At the r2SCAN level, Sn2Ge2AsS2Cl (space group Pm) (remark: doubtful: it includes the strain energy of another functional's geometry) shows an energy of mixing from Sn4AsS2Cl and Ge4AsS2Cl in the Pm structure of 3.606 meV/atom.